First-principles data

Task: estimate the PBEsol result for ordered Hg0.5Zn0.5PbBi2 [I-4].
Answer: volume per atom 37 Å^3/atom

Q: What does HISS give for InGeSb2 [R-3m] (remark: without LO-TO splitting)?
A: The highest Γ-point phonon frequency is 132 1/cm.

Q: What does r2SCAN+D3(BJ)-ATM give for SrCdH2O2F2 [Pm] (on the lattice of CaCdH2O2F2)?
A: The calculated smallest direct gap is 4.020 eV.

Task: estimate the HSE06 result for K4GaI5 [I4] (fixed Rb4GaI5 cell).
Answer: calculated E_g 4.2 eV